crystal & symmetry & system & functional & formation enthalpy [eV] \\
\hline
Li2TaNbO6 & R3 & neutral vacancy on the O sublattice (site 1 of 2), 40-atom cell, from the pure elements & PBEsol & 6.33 \\